a bilayer of WSSe (S-W-Se from the bottom) on MoSSe (S-Mo-Se from the bottom) in AbA BcB stacking, sites lettered from the bottom, anions in capitals, strained to a common lattice; HSE06 on r2SCAN+rVV10 geometries (remark: not checked against measurements); valence band maximum at the Γ point with respect to the top-surface vacuum level: -4.863 eV; layer-resolved VBM weight (layer 1, numbered bottom to top): 74 %; layer-resolved VBM weight (layer 2, numbered bottom to top): 26 %; CB edge position (K point) vs. top vacuum level: -3.261 eV; layer 1 character of the conduction-band minimum (bottom layer = 1): 0.00 %; layer 2 character of the conduction-band minimum (bottom layer = 1): 100 %
180° wall between polar domains on the (10-10) plane of wurtzite MgTe, IDB*-type zigzag inversion domain boundary; HSE06 on r2SCAN+rVV10 geometries (remark: not checked against measurements; small changes of the gap are unreliable); calculated energy band gap (of a single domain, on the supercell's k-mesh): 3.32 eV; calculated energy band gap (with the walls, on the supercell's k-mesh): 3.28 eV; VBM energy measured from the VBM of a single domain: 0.06 eV; CBO relative to a single domain: 0.02 eV
gas-phase reaction SiCl3(CH2CH2CH3) + HOSiH2OSiH2OH → SiCl2(CH2CH2CH3)(OSiH2OSiH2OH) + HCl, second reactant: a molecular model of a pair of neighbouring silanols; surface modeled: silica; ωB97M-V//ωB97X-D3(BJ) (remark: not checked against measurements); ΔHr(T = 298 K): -44.6 kJ/mol; Gibbs free energy of the products relative to the reactants at 100 °C and 1 bar: -26.7 kJ/mol; Gibbs free energy of the products relative to the reactants at 200 °C and 1 bar: -21.0 kJ/mol; Gibbs free energy of the products relative to the reactants at 300 °C and 1 bar: -15.3 kJ/mol; Gibbs free energy of the products relative to the reactants at 400 °C and 1 bar: -9.5 kJ/mol
gas-phase protolysis Ru(C2H5)Cp(CO)2 + HI → Ru(C2H5)I(CO)2 + CpH; transition-state theory with Eckart tunneling on ωB97M-V//ωB97X-D3(BJ) (remark: this method missed its lab check on rates); base-10 logarithm of the high-pressure-limit probability of reaction per collision at 100 °C: -20.3; base-10 logarithm of the high-pressure-limit probability of reaction per collision at 200 °C: -17.0; base-10 logarithm of the high-pressure-limit probability of reaction per collision at 300 °C: -14.8; base-10 logarithm of the high-pressure-limit probability of reaction per collision at 400 °C: -13.2
CH3C(CH)(CH3)NH2* on Rh(111); optB88-vdW//rev-vdW-DF2 (remark: the same calculation in rev-vdW-DF2 missed its lab check); formation energy referenced to gas-phase CH4, NH3 and H2: 1.93 eV
4H-SiC, complex formed by the H interstitial and a P-on-Si substitution (H(i)–P(Si)), 4H polytype, charge +1, spin 1/2, on the hexagonal site of Si, about C3v symmetry, nucleus: C with 1 H at 1.09 Å and 3 Si at 1.86 Å, 2.84 Å from the atom with the most spin; r2SCAN on HSE06 geometries (remark: this charge is never the stable one); ∫(ρ↑ − ρ↓) dV over the atom's Voronoi cell: 0.047 electrons
La11Ni4In9 (Cmmm), r2SCAN structure, axes c < a < b; HSE; specific Sharvin conductance, (001) plane: 0.331 ×10¹⁵ S/m²; specific Sharvin conductance, (100) plane: 0.129 ×10¹⁵ S/m²; specific Sharvin conductance, (010) plane: 0.143 ×10¹⁵ S/m²; specific Sharvin conductance, (110) plane: 0.138 ×10¹⁵ S/m²; specific Sharvin conductance, (101) plane: 0.324 ×10¹⁵ S/m²; specific Sharvin conductance, (011) plane: 0.329 ×10¹⁵ S/m²
gas-phase reaction TiBr4 → TiBr3 + Br; ωB97M(2)//PBE0-D3(BJ) (remark: not checked against measurements); ΔHr(T = 298 K): 322.6 kJ/mol
the gas-phase reaction TaF4(NMe2) → TaF3(NMe2) + F; a collision-limit estimate on r2SCAN-D4//PBE0-D3(BJ) (remark: not checked against measurements); upper limit of log10 k∞ (k∞ in s⁻¹) at 200 °C: -47.6; upper limit of log10 k∞ (k∞ in s⁻¹) at 300 °C: -36.3; upper limit of log10 k∞ (k∞ in s⁻¹) at 400 °C: -28.3
amorphous indium gallium zinc oxide with an atomic ratio of In:Ga:Zn = 2:1:2, In atom (neighbours O at 2.09, 2.11, 2.15, 2.17 and 2.18 Å; nearest metal Zn at 2.99 Å), quenched structure 3, no defects; r²SCAN (remark: not checked against measurements; a learned potential made the glass); In 1s binding energy shift without final-state effects, relative to the In average in the defect-free film: 0.07 eV
gaseous Y(SiH3)3; PBE0-D3(BJ); Y-Si bond length (central atom to ligand): 2.882 angstrom; q(Y) of the central atom, IAO: 1.21 e; QTAIM charge on the central Y: 1.81 e
β-Si3N4 (P63/m), Zn-on-Si substitution (Zn(Si)), charge 0, spin 1, about Cs symmetry, nucleus: N with 2 Si at 1.74 to 1.75 Å and 1 Zn at 1.95 Å, with the most spin; PBEsol on HSE06 geometries; isotropic ¹⁴N hfcc: 7.82 MHz; dipolar hyperfine coupling T of ¹⁴N (A∥ = A_iso + 2T): 13.4 MHz; ¹⁴N nuclear quadrupole coupling constant: 2.86 MHz; ∫(ρ↑ − ρ↓) dV over the atom's Voronoi cell: 0.554 electrons